When Zn2Ge2SbP3 (C2, No. 5) is calculated with HSE06 hybrid DFT, the average electron effective mass is 0.15 m₀.
We ran r2SCAN meta-GGA on LaBiIn2O6 (Pmn21) and found that its average electron effective mass is 0.97 m₀.
We ran optB88-vdW on CsHgFCl2 (P21/m, No. 11) and found that its average electron effective mass is 0.53 m₀.
When K2In2AsP (P-1) is calculated with r2SCAN meta-GGA (remark: doubtful), the average electron effective mass is 0.22 m₀.
When ordered Sc0.2In0.8N (Cm, No. 8) is calculated with DFT (PBEsol), the average electron effective mass is 0.13 m₀.
When Cs2Rb2OAt2 (I4/mmm, No. 139) is calculated with DFT (PBEsol), the average electron effective mass is 0.28 m₀.
When Na4C4P3N (Fmm2, No. 42) is calculated with optB88-vdW, the average electron effective mass is 1.08 m₀.
When Li2TlCl3 (P-4m2, No. 115) is calculated with HSE06 hybrid DFT, the average electron effective mass is 0.78 m₀.
When Na4CuAgCl6 (Cmmm, No. 65) is calculated with mTASK, the average electron effective mass is 0.52 m₀.
Measurements on ZnSe (F-43m) find an electron mass of 0.16 m_e (298 K, density-of-states). We ran DFT-LDA on ZnSe (R-3m, No. 166) and found that its average electron effective mass is 0.18 m₀.
We ran DFT (PBEsol) on MgZn2InGaO6 (Pm, No. 6) and found that its average electron effective mass is 0.20 m₀.
When CsCuS (Cmcm) is calculated with HSE06 hybrid DFT, the average electron effective mass is 0.44 m₀.
We ran r2SCAN meta-GGA on Cs2MgSn (Cmcm, No. 63) and found that its average electron effective mass is 0.51 m₀.
When Ag3Zn6GaB2O12 (I222, No. 23) is calculated with DFT (PBEsol) (remark: doubtful: the gap is so narrow that the bands may be inverted), the average electron effective mass is 0.22 m₀.
We ran r2SCAN meta-GGA on Al2BiSbO8 (Cmmm) and found that its average electron effective mass is 0.24 m₀.
When a sheet of AgInP2Se6 (P-31c) (2 layers) is calculated with r2SCAN+D3(BJ), the average electron effective mass is 0.21 m₀.